Computed values

the gas-phase dissociation AuCl(CNMe)⁻ → Au(CNMe) + Cl⁻ (CNMe: methyl isocyanide) was studied in ωB97M-V//ωB97X-D3(BJ) (remark: not checked against measurements), where its energy change on dissociation at 0 K equals 1.76 eV. Within ωB97M-V//ωB97X-D3(BJ), the gas-phase dissociation TaCl4(OtBu)⁻ → TaCl3(OtBu) + Cl⁻ (remark: not checked against measurements) is found to have an energy change on dissociation at 0 K of 2.45 eV. Within ωB97M-V//ωB97X-D3(BJ), the gas-phase dissociation AlCl2(NEtMe)⁻ → AlCl(NEtMe) + Cl⁻ (remark: not checked against measurements) is found to have an energy change on dissociation at 0 K of 2.21 eV. GeCl(NH2)2⁻(g) → Ge(NH2)2(g) + Cl⁻(g) was studied in ωB97M-V//ωB97X-D3(BJ) (remark: not checked against measurements), where its energy change on dissociation at 0 K equals 0.88 eV. the gas-phase dissociation Zr(SMe)4⁺ → Zr(SMe)3 + SMe⁺ was studied in ωB97M-V//ωB97X-D3(BJ) (remark: not checked against measurements), where its energy change on dissociation at 0 K equals 4.70 eV. the gas-phase dissociation TiF2(NMe2)⁻ → TiF2 + NMe2⁻ was studied in ωB97M-V//ωB97X-D3(BJ) (remark: not checked against measurements; a ground state's spin is unsure), where its energy change on dissociation at 0 K equals 3.63 eV. Within ωB97M-V//ωB97X-D3(BJ), the gas-phase dissociation SiEt(NMe2)3⁺ → Si(NMe2)3 + C2H5⁺ (remark: not checked against measurements) is found to have an energy change on dissociation at 0 K of 4.59 eV. Within ωB97M-V//ωB97X-D3(BJ), the reaction ZnCl(NC4H8)⁺(g) → Zn(NC4H8)⁺(g) + Cl(g) (ligand: pyrrolidino) (remark: not checked against measurements) is found to have an energy change on dissociation at 0 K of 4.05 eV. the gas-phase dissociation ZnEt2(thf)⁻ (in loosely held pieces) → ZnEt(thf)⁻ (as loosely held pieces) + C2H5 (thf: tetrahydrofuran) was studied in ωB97M-V//ωB97X-D3(BJ) (remark: not checked against measurements; the ion is at best metastable; a dipole-bound anion wouldn't show in this basis), where its energy change on dissociation at 0 K equals 1.56 eV. Within ωB97M-V//ωB97X-D3(BJ), the gas-phase dissociation SiCpMe⁻ (rearranged) → SiMe + Cp⁻ (remark: not checked against measurements) is found to have an energy change on dissociation at 0 K of 1.47 eV. the dissociation of gaseous YO(OH)⁻ into YO⁻ and OH was studied in ωB97M-V//ωB97X-D3(BJ) (remark: not checked against measurements), where its energy change on dissociation at 0 K equals 4.27 eV. Within ωB97M-V//ωB97X-D3(BJ), the dissociation of CH2CN⁺ into CN and CH2⁺ in the gas phase (parent molecule: cyanomethyl radical) (remark: not checked against measurements) is found to have an energy change on dissociation at 0 K of 6.24 eV. the reaction CoOI⁺(g, rearranged) → CoI⁺(g) + O(g) was studied in ωB97M-V//ωB97X-D3(BJ) (remark: not checked against measurements; unsure, as CCSD(T) disagrees), where its energy change on dissociation at 0 K equals 2.93 eV. Within ωB97M-V//ωB97X-D3(BJ), the gas-phase dissociation WOS2⁺ (rearranged) → WS2 + O⁺ (remark: not checked against measurements; a ground state's spin is unsure) is found to have an energy change on dissociation at 0 K of 11.03 eV. the gas-phase dissociation SnMe3(CH2Ph)⁺ → SnMe3⁺ + CH2Ph was studied in ωB97M-V//ωB97X-D3(BJ) (remark: not checked against measurements), where its energy change on dissociation at 0 K equals 1.39 eV. the gas-phase dissociation SiF3(OMe)⁺ → SiF3⁺ + OCH3 was studied in ωB97M-V//ωB97X-D3(BJ) (remark: not checked against measurements), where its energy change on dissociation at 0 K equals 3.25 eV.